the study of doping limits (r2SCAN+rVV10, against HSE06's band edges) gives ordered TiSe1.5S1.5 in Pm, No. 6 a p-type doping limit above the valence-band top of -0.15 eV and a n-type doping limit below the conduction-band bottom of -0.41 eV. the study of doping limits (r2SCAN, against HSE06's band edges) gives BaS (barium sulfide) in Pm-3m, No. 221 a p-type doping limit above the valence-band top of 0.47 eV, a n-type doping limit below the conduction-band bottom of 0.26 eV and a higher doping limit of 0.47 eV. the study of doping limits (r2SCAN+rVV10, against HSE06's band edges) gives Zn31SnTe32 in P-43m, No. 215 a p-type doping limit above the valence-band top of -0.65 eV and a n-type doping limit below the conduction-band bottom of 1.40 eV. the study of doping limits (r2SCAN, against HSE06's band edges) gives Cu3Zn2TaO6 in C2/m, No. 12 a p-type doping limit above the valence-band top of 0.10 eV and a n-type doping limit below the conduction-band bottom of 1.72 eV. the study of doping limits (r2SCAN, against HSE06's band edges) gives ordered In0.5Al0.5As in Pna21, No. 33 a p-type doping limit above the valence-band top of -0.59 eV and a n-type doping limit below the conduction-band bottom of -0.45 eV. the study of doping limits (r2SCAN, against HSE06's band edges) predicts that Ca3Al2P4 in C2/c has a p-type doping limit above the valence-band top of -0.22 eV and a n-type doping limit below the conduction-band bottom of -0.19 eV. the study of doping limits (r2SCAN+rVV10, against HSE06's band edges) gives BC2N in Cm, No. 8 a p-type doping limit above the valence-band top of -1.04 eV, a n-type doping limit below the conduction-band bottom of -0.85 eV and a higher doping limit of -0.85 eV. the study of doping limits (r2SCAN+rVV10, against HSE06's band edges) predicts that Cs2PtTe2 in C2/m, No. 12 has a p-type doping limit above the valence-band top of -1.07 eV and a n-type doping limit below the conduction-band bottom of 0.05 eV. the study of doping limits (r2SCAN+rVV10, against HSE06's band edges) predicts that ordered Mg0.8Cd0.2S in P63/mmc, No. 194 has a p-type doping limit above the valence-band top of -0.08 eV and a n-type doping limit below the conduction-band bottom of 1.26 eV. the study of doping limits (r2SCAN+rVV10, against HSE06's band edges) gives WSi2N4 in R3m, No. 160 a p-type doping limit above the valence-band top of -2.06 eV, a n-type doping limit below the conduction-band bottom of -0.35 eV and a higher doping limit of -0.35 eV. the study of doping limits (r2SCAN, against HSE06's band edges) gives Sc2(CN2)3 (scandium carbodiimide) in R-3c, No. 167 a p-type doping limit above the valence-band top of 1.83 eV and a n-type doping limit below the conduction-band bottom of 0.68 eV. the study of doping limits (r2SCAN+rVV10, against HSE06's band edges) predicts that PtSc6Cl10 in P-1 has a p-type doping limit above the valence-band top of -0.67 eV and a n-type doping limit below the conduction-band bottom of -0.08 eV.